With r2SCAN+rVV10, we obtain for BaBeCl<sub>4</sub> (barium beryllium chloride) [I4<sub>1</sub>/a, #88] a formation energy of -2.35 eV per atom.
With r²SCAN, we obtain for Li<sub>2</sub>LaP<sub>2</sub> (lithium lanthanum phosphide) [I4/mmm, #139] a highest vibration at Γ, without the longitudinal shift of 425 cm⁻¹, a lowest optical vibration of 141 cm⁻¹ and a root-mean-square frequency of the vibrations of 272 cm⁻¹.
Calculations on scandium metaphosphate [R3, #146] with r²SCAN (remark: without LO-TO splitting) yield a highest zone-center phonon frequency of 1235 cm⁻¹.
With GGA-PBEsol, we obtain for RbTaOCl<sub>4</sub> [P4, #75] a net magnetic moment of 0.00 μB per atom.
Calculations on Mg<sub>2</sub>PtP (magnesium platinum phosphide) [P6<sub>3</sub>/mmc, #194] with GGA-PBEsol yield a net magnetic moment of 0.00 μB per atom.
Calculations on SrZnGe<sub>2</sub>O<sub>6</sub> [Cm, #8] with HSE yield a theoretical least direct gap of 4.99 eV and a density of 5.12 g/cm³.
With r²SCAN, we obtain for Sr<sub>2</sub>VN<sub>3</sub> (strontium vanadium nitride) [C2/c, #15] a density of 4.63 g/cm³, an energy above competing phases of -206 meV/atom and a cohesive energy of 5.13 eV/atom.
Calculations on the Lu-Au-In compound LuAu<sub>2</sub>In [Fm-3m, #225] with r²SCAN yield a resistivity at 300 K of a square wire 8 nm wide in r2SCAN of 28.3 μΩ cm.